Computed values

Task: estimate the r2SCAN+rVV10 result for a freestanding (101)-oriented ZrO₂ thin film 8 cation layers thick, cut from the ferroelectric orthorhombic Pca2_1 phase (polar axis c, with 3 NH3 taken up on each face per 37 Å² cell) (remark: not checked against measurements; includes the effect of the field from its faces' net charge; it may have no barrier to the lower form; only metastable).
Answer: excess in-plane normal force per unit width per face perpendicular to the 5.06 Å cell edge (positive in tension) -0.28 N/m